Within r2SCAN, MgAl$_{10}$O$_{16}$ (magnesium aluminum oxide) (R3m) (+1.6% [1-100] uniaxial strain) is found to have a strain energy per atom of 2.325 meV/atom and a stress along the uniaxial loading direction (positive for tension) of 5.262 GPa.
Within r2SCAN, wolframite indium orthoniobate (+2% biaxial strain parallel to (001), zero out-of-plane strain) (remark: doubtful: two programs disagree under PBEsol) is found to have a strain energy per atom of 11.07 meV/atom.
Within PET-OMat-S (machine-learned potential), Rb$_2$Cu$_2$TiS$_4$ (rubidium copper titanium sulfide) (P4$_2$/mcm) ((001)-plane biaxial strain: +0.5%) is found to have a strain energy per atom of 0.291 meV/atom and an average in-plane stress (σ$_{xx}$ + σ$_{yy}$)/2 (tensile > 0) of 0.392 GPa.
GaAl2PAs2 (Imm2) (-2% biaxial strain in the (100) plane) was studied in GFN1-xTB (tight binding), where its strain energy per atom equals 7.089 meV/atom and its average in-plane stress (σ$_{xx}$ + σ$_{yy}$)/2 (tensile > 0) equals -2.596 GPa.
Within rev-vdW-DF2, ordered Hf$_{0.75}$Ti$_{0.25}$Se$_{1.25}$Te$_{0.75}$ (P3m1) (+0.8% [1-100] uniaxial strain) is found to have a strain energy per atom of 0.453 meV/atom and a stress along the uniaxial loading direction (positive for tension) of 0.762 GPa.
ordered Sn$_{0.4375}$Ge$_{0.4375}$Si$_{0.125}$ (P3m1) (-3% biaxial strain parallel to (10-10), zero out-of-plane strain) was studied in SOGGA, where its strain energy per atom equals 23.92 meV/atom and its average in-plane stress (σ$_{xx}$ + σ$_{yy}$)/2 (tensile > 0) equals -4.849 GPa.
PbSnO3 (R-3) (+3% uniaxial strain along [1-100]) was studied in r2SCAN, where its strain energy per atom equals 5.651 meV/atom and its stress along the uniaxial loading direction (positive for tension) equals 3.486 GPa.
CrV$_3$P$_4$ (chromium vanadium phosphide) (Pm) ((001)-plane biaxial strain: -1%) was studied in PET-MAD-S 1.6 (machine-learned potential), where its strain energy per atom equals 2.460 meV/atom and its average in-plane stress (σ$_{xx}$ + σ$_{yy}$)/2 (tensile > 0) equals -3.108 GPa.
Within CHGNet 0.3.0 (machine-learned potential), intermetallic Ta$_3$VMn$_4$Co$_8$ (Pm-3m) (+1.5% biaxial strain parallel to (111), zero out-of-plane strain) is found to have a strain energy per atom of 7.113 meV/atom and an average in-plane stress (σ$_{xx}$ + σ$_{yy}$)/2 (tensile > 0) of 5.769 GPa.
Within PET-OMat-S (machine-learned potential), AsTe (Fm-3m) (+3.6% shear, axes [001] and [110]) is found to have a strain energy per atom of 1.013 meV/atom and a shearing stress (τ) of 0.318 GPa.
Within EAM (force field), intermetallic Ta$_4$Au (Fmmm) ((001)-plane biaxial strain: +0.8%) (remark: doubtful: it relaxed to a cell whose proportions differ from the given one's by over 8%) is found to have a strain energy per atom of 1.847 meV/atom and an average in-plane stress (σ$_{xx}$ + σ$_{yy}$)/2 (tensile > 0) of 2.005 GPa.
Within PET-MAD-S 1.6 (machine-learned potential), zinc-blende indium monoantimonide ((110)-plane biaxial strain: +1.6%) is found to have a strain energy per atom of 4.865 meV/atom and an average in-plane stress (σ$_{xx}$ + σ$_{yy}$)/2 (tensile > 0) of 1.350 GPa.
Within r2SCAN, Ta2Ir5RuGe4 (I4/mmm) (+1.6% biaxial strain in the (001) plane) (remark: doubtful) is found to have a strain energy per atom of 10.33 meV/atom.
Within r2SCAN, BaSn$_2$Te$_3$ (barium tin telluride) (P-3m1) (+1.2% [0001] uniaxial strain) is found to have a strain energy per atom of 0.626 meV/atom and a stress along the uniaxial loading direction (positive for tension) of 0.490 GPa.
Within PET-OMAD-S (machine-learned potential), As4Te3 (R-3m) (-0.8% biaxial strain in the (0001) plane) is found to have a strain energy per atom of 0.802 meV/atom and an average in-plane stress (σ$_{xx}$ + σ$_{yy}$)/2 (tensile > 0) of -0.635 GPa.
VMnIrRh (Pmmm) (+1.5% biaxial strain in the (001) plane) was studied in PET-OMat-S (machine-learned potential), where its strain energy per atom equals 6.246 meV/atom and its average in-plane stress (σ$_{xx}$ + σ$_{yy}$)/2 (tensile > 0) equals 4.864 GPa.
Ag$_2$GeS$_3$ (Cc) ((001)-plane biaxial strain: -1.5%) was studied in PBEsol, where its strain energy per atom equals 3.078 meV/atom and its average in-plane stress (σ$_{xx}$ + σ$_{yy}$)/2 (tensile > 0) equals -1.392 GPa.
Within PET-OMAD-S (machine-learned potential), A15 InNb$_3$ ((001)-plane biaxial strain: +1%) is found to have a strain energy per atom of 2.313 meV/atom and an average in-plane stress (σ$_{xx}$ + σ$_{yy}$)/2 (tensile > 0) of 2.000 GPa.
C$_{10}$H$_4$Bi$_2$S$_2$ (P2$_1$/c) ((001)-plane biaxial strain: -1%) was studied in HSE06+D3(BJ), where its strain energy per atom equals 0.710 meV/atom and its average in-plane stress (σ$_{xx}$ + σ$_{yy}$)/2 (tensile > 0) equals -0.859 GPa.
Pb$_3$SnS$_4$ (lead tin sulfide) (C2/c) (-0.5% [001] uniaxial strain) was studied in N12, where its strain energy per atom equals 0.154 meV/atom and its stress along the uniaxial loading direction (positive for tension) equals -0.314 GPa.
Within PBEsol, β-cristobalite silicon(IV) oxide (I-42d) ((100)-plane biaxial strain: -2.4%) is found to have a strain energy per atom of 5.740 meV/atom and an average in-plane stress (σ$_{xx}$ + σ$_{yy}$)/2 (tensile > 0) of -2.309 GPa.
HgAg$_2$SiS$_3$Te (Cm) (+2% biaxial strain parallel to (010), zero out-of-plane strain) was studied in PBEsol, where its strain energy per atom equals 7.162 meV/atom and its average in-plane stress (σ$_{xx}$ + σ$_{yy}$)/2 (tensile > 0) equals 2.412 GPa.
Within PBEsol, ordered Zr$_3$Mo$_{0.5}$W$_{0.5}$N$_6$ (Cm) (+1.5% [010] uniaxial strain) is found to have a strain energy per atom of 2.645 meV/atom and a stress along the uniaxial loading direction (positive for tension) of 4.787 GPa.
intermetallic AgInGa$_5$ (P4/mmm) ((110)-plane biaxial strain: +2.4%) was studied in r2SCAN (remark: doubtful), where its strain energy per atom equals -1.024 meV/atom.